First-principles data

Calculations on Pca2₁ ZrO2 with 18.8% Ti on the cation sites (stress-free, one quasi-random Zr26Ti6O64 cell, uniform polarization reversal through the tetragonal structure) with PBEsol (remark: not checked against measurements) yield a switching barrier of 31.2 meV per formula unit, an energy of the reversed state relative to the start, with the dopants left in place of -1.4 meV per formula unit and a spontaneous polarization (half the charge switched along c) of 52.0 μC/cm².
Calculations on Pca2₁ ZrO2 with 12.5% Al on cation sites and 6.25% F on anion sites (stress-free, one quasi-random Zr28Al4O60F4 cell, lowest unconstrained path found for polarization reversal in 32 formula units) with PBEsol (remark: not checked against measurements; the polar phase is strongly distorted; a more distorted form of the stress-free polar phase is lower) yield a switching barrier of 29.2 meV per formula unit.